formula, system, theory, remark, result
"dried a-SiO2 with strained, exposed Si sites and 1.4 free OH/nm²", "reaction SiHCl3 → SiCl3* + H*, in-plane cell area 1.45 nm²", r²SCAN+rVV10, this method missed its lab check on barriers; one patch of a glass that a learned potential made; the slab has a lower form, activation barrier from the adsorbed state 0.66 eV; saddle-point energy relative to the isolated reactants 0.09 eV
otherwise H-covered Si(001)-2×1, "reaction Si2Cl6(g) → Si2Cl5* + Cl* (dissociative adsorption) at the two atoms of one dimer (bare Si and bare Si), 2.36 nm² cell", r²SCAN+rVV10, this method missed its lab check on barriers, activation energy from the adsorbed state 0.21 eV; ΔETS (vs. separated reactants) -0.29 eV; reverse barrier height 2.47 eV; overall barrier Eb (biggest climb from any state to a downstream state in the energy diagram) 0.21 eV